Compound, Space group, Case, Method, Result, experiment
TiCuSi, Pnma, -, r²SCAN, formation energy -0.57 eV/atom, -
Hf2MoGe2, P4/mbm, -, r²SCAN, volume 17.4 Å³/atom, -
ZnBeGe2N4, Pc, "temperature: 300, grain: 20", r²SCAN, lattice thermal conductivity along c at 300 K by the Boltzmann equation in r2SCAN 45.25 W/(m K), -
Mg2MnF6, P-31m, -, r²SCAN+U, lowest optical vibration at Γ 144 cm⁻¹, -
CaVO2, R-3m, -, Boltzmann equation in the hybrid HSE06, "share of the lattice thermal conductivity that is tunnelling between modes at 300 K by the Boltzmann equation in HSE06 0.43 %; mean width of the phonons, as a share of their frequency, at 300 K by the Boltzmann equation in HSE06 0.80 %", -
Ca3Al2O6, I4/mmm, -, PBE0, formation energy -3.08 eV/atom, Ca3Al2O6 (Pa-3): formation enthalpy -3561 kJ/mol (298 K)
PbS2, P-3m1, -, phonons at Γ and the response to a field (r²SCAN+rVV10), "static permittivity, as AMSET was given it 25.2; polar phonon's effective energy 30 meV", -
Ca2Cu3O5, Cmmm, -, r²SCAN+U, calculated Kane energy of the transition across the least direct gap 0.18 eV; calculated height of the onset of absorption above the band gap 0.48 eV; birefringence at 589 nm 3.320; refractive index at 589 nm 3.73, -
PbSc3N2, P63/mmc, -, "the Boltzmann equation for a metal (on r²SCAN's electron-phonon coupling, with PBEsol's spin-orbit correction)", "mean free path of electrons at 300 K in r2SCAN, with any correction for spin-orbit coupling 15.0 nm; phonon-limited resistivity at 300 K 16.17 μΩ cm; resistivity at 300 K of a square wire 8 nm wide in r2SCAN, with any correction for spin-orbit coupling 24.8 μΩ cm; Drude lifetime of the electrons at 300 K in r2SCAN, with any correction for spin-orbit coupling 24.9 fs; ratio of the highest to the lowest resistivity by direction in r2SCAN, with any correction for spin-orbit coupling 9.64; phonon-limited resistivity at 300 K along the best direction in r2SCAN, with any correction for spin-orbit coupling 11.34 μΩ cm", -
Mg2CdZn2Se5, C2, -, r²SCAN, magnetic moment 0.00 μB/atom, -
Ba3Te2O9, P63/mmc, -, BSE on r²SCAN, linear dichroism of the O K edge 1.42 Mb; depth of the O K edge's first peak under the conduction band by the Bethe-Salpeter equation 1.9 eV, -
Cu7Te4, P-3m1, -, HSE, calculated band gap 0.00 eV, -
BaYAgTe3, Cmcm, -, HSE, "complexity factor of the electrons in HSE06 1.2; electron mass in HSE06, in the lightest direction 0.30 mₑ; electron mass in HSE06, in the heaviest direction 0.97 mₑ; least vertical distance from the electrons' band to the next, near its edge, in HSE06 0.31 eV; assured complexity factor of the electrons in HSE06 1.2; assured density-of-states mass of the electrons in HSE06 0.62 mₑ", -
Cu2InBS4, I-4, -, "full matrix elements in PBEsol, on HSE06's bands", electron mobility from full matrix elements 440 cm²/(V s), -
LaPd5, P6/mmm, (30-31) surface, r²SCAN, surface energy 1.45 J/m2, -
NaCl-type CaTe, -, -, strained cells' stresses (r²SCAN+rVV10), "longitudinal modulus, as AMSET was given it 78 GPa", -